DFT results

ZrPt2S2Se4 (Cm) | DFT (LDA) (remark: doubtful: it includes the strain energy of another functional's geometry) | formation enthalpy -0.75 eV atom⁻¹
TiCo6Si5 (P2/m), neutral Si vacancy (12-fold site), 48-atom cell | DFT-r2SCAN (remark: doubtful: it relaxed to a cell whose proportions differ from the given one's by over 8%) | density of states N(E) averaged over approximately E_F ± 0.4 eV 0.293 states/eV per atom | spin polarization near E_F 57.86 % | total spin magnetic moment of the cell 20.29 μB | highest spin moment of any atom 0.958 μB
tetragonal Sc4FeRh3 (I4/mmm), (1 0 0) slab, 8.9-Å-thick slab | DFT-HSE06 (remark: doubtful: it includes the strain energy of another functional's geometry) | surface formation energy 1.57 J m⁻²
W (Pm-3n), (311) surface, 5.9 Å film | HSE03 (remark: doubtful: it includes the strain energy of another functional's geometry) | surface formation energy 3.97 J m⁻² [measured: W (Im-3m): mean surface energy 2.9 J/m² (crystal-vapour)]
monoclinic Pd8AuSn2 (C2/m), (1 1 0) slab, 7.8-Å-thick slab | DFT-HSE06 | calculated electronic band gap 0.00 eV
tetragonal Sc5PdGa4 (P4/mmm), (1 1 0) slab, 4.7-Å-thick slab | WC (remark: doubtful: it includes the strain energy of another functional's geometry) | surface formation energy 1.44 J m⁻²
LiCdInSe3 (Cm), (010) surface, 6.3 Å film | DFT-PBEsol | calculated smallest direct gap 1.621 eV
rhombohedral CaAg4ZnGa2 (R-3m) | PET-OMAD-S (machine-learned potential) | formation enthalpy -0.15 eV atom⁻¹
tetragonal BaMgAu2Zn (I-4m2), (1 0 0) slab, 6.5-Å-thick slab | DFT-HSE06 | E_vac − E_F 3.26 eV
Ni2GeSi (P21/m), (001) surface, 5.7 Å film | DFT-r2SCAN | mean nearest-neighbour distance 2.281 Å | z_max − z_min of the slab's atomic positions 4.527 Å | min. internuclear distance 2.250 Å
tetragonal Nb5Se4 (I4/m), substitutional gold impurity at the niobium site (Au_Nb) (12-fold site), sublattice concentration 1/15 | MACE-MPA-0 (machine-learned potential) | substitution energy 1.42 eV
trigonal ordered Hf1.5Zr1.5C2N (P-3m1), substitutional sulfur impurity at the nitrogen site (S_N), sublattice concentration 1/6 | MACE-MPA-0 (machine-learned potential) | substitution energy 1.06 eV
HfNb3C2N2 (Cm), (010) surface, 7.7 Å film | optB88-vdW (remark: doubtful: it includes the strain energy of another functional's geometry) | surface formation energy 3.20 J m⁻²
Na6OTe2 (P-3m1), (10-10) surface, 5.9 Å film | DFT-PBEsol | calculated electronic band gap 0.81 eV
rhombohedral BaPdCuSi (R3m) | BLYP (remark: doubtful: it includes the strain energy of another functional's geometry) | formation enthalpy -0.43 eV atom⁻¹
HfPt2S3Se3 (Cm), sheet, 2 layers | rVV10 | electron band mass 0.89 m_0
TiCrAlC (P-6m2) | DFT-PBEsol | elastic stiffness coefficient c33 310.6 GPa | elastic stiffness coefficient c44 132.3 GPa | ν_VRH 0.205 | polycrystalline longitudinal elastic wave velocity v_l 8.403 km s⁻¹ | polycrystalline shear wave velocity 5.119 km s⁻¹ | Debye characteristic temperature from elastic data 733.8 K
orthorhombic Nb8Ge (Fmmm), (0 1 0) slab, 9.7-Å-thick slab | DFT-PBEsol | surface formation energy 2.85 J m⁻²
monoclinic CaMgNbN3 (C2) | DFT-PBEsol | formation enthalpy -1.18 eV atom⁻¹
cubic TiMn4Al (F-43m) | DFT-r2SCAN | density of states N(E) averaged over approximately E_F ± 0.4 eV 1.144 states/eV per atom
hexagonal ZrRh3Ge2 (P6_3/mmc), neutral germanium-on-rhodium antisite (Ge_Rh) (11-fold site), 36-atom host supercell | DFT-HSE06 | density of states N(E) averaged over approximately E_F ± 0.4 eV 0.286 states/eV per atom
cubic HfGe (Fm-3m), (0 0 1) slab, 16.1-Å-thick slab | DFT-r2SCAN | mean nearest-neighbour distance 2.670 Å | z_max − z_min of the slab's atomic positions 13.89 Å | min. internuclear distance 2.613 Å
monoclinic ordered In0.6Al0.3Ga0.1P (Pm) | SOGGA | formation enthalpy -0.25 eV atom⁻¹
monoclinic MnW3B8 (Pm) | r2SCAN-L | total magnetic moment per atom 0.20 μB/atom
HfTaS2Se2 (Cm), sheet, 1 layer | rVV10 | cleavage energy 0.43 J m⁻²
rhombohedral Ru2CoNi (R-3m) | DFT-r2SCAN (remark: doubtful; without LO-TO splitting) | top zone-centre optical mode 260 cm^-1
monoclinic ordered Nb2Te2.5S0.5 (Cm) | DFT-r2SCAN | density of states N(E) averaged over approximately E_F ± 0.4 eV 0.462 states/eV per atom
orthorhombic ordered Hg0.5Zn0.5Se (Pmn2_1), neutral selenium self-interstitial (Se_i), 32-atom host supercell | DFT-r2SCAN | calculated widest gap in the density of states around E_F 0.406 eV | calculated energy separation between the highest filled and lowest empty states 0.406 eV
monoclinic Ti2NbRu6Al3 (C2/m), neutral ruthenium monovacancy (V_Ru) (next to 4 Al, 2 Nb and 2 Ti), 24-atom host supercell | DFT-r2SCAN | density of states N(E) averaged over approximately E_F ± 0.4 eV 0.615 states/eV per atom
rhombohedral VTi3C3N (R3m) | DFT-PBEsol | formation enthalpy -1.10 eV atom⁻¹
PtPd8Sn2, (001) film, about 12 Å thick (on the ordered crystal's own axes), with Ni for the outermost Pd | DFT-PBEsol | mean nearest-neighbour distance 2.579 Å | separation of the outermost nuclei along the surface normal 9.986 Å | first-neighbor distance from a substitutional site to the film's host atoms 2.468 Å
monoclinic silver antimony sulfide (P2/c) | DFT-HSE06 | calculated electronic band gap 1.32 eV [measured: AgSbS2 (phase not stated): band gap 1.73 eV]